Calculated properties

## V solute atom at the [1-10]-axis Σ11 symmetric tilt CSL boundary on the (113) plane of fcc Cu, solute coverage of one atom per 0.85 nm²
r²SCAN results
remark: this method missed its lab check
solute binding energy at the most stable site relative to a substitutional site in bulk Cu, negative if bound: -0.10 eV